| Formula | System | Functional | Remark | Transition level above valence band of amorphous ZrO2 (+2/+1) [eV] |
|---|---|---|---|---|
| near-interfacial V_O in an amorphous ZrO₂/Al₂O₃ bilayer, both layers amorphous | at a depth of 0.6 Å in amorphous ZrO₂ from interface 1, 3-fold coordinated by Zr | r²SCAN | one site in one model; the glass itself may hold the carrier; not converged with the cell's size; a lower structure may be missing; the same calculation in HSE06 missed its lab check | 3.22 |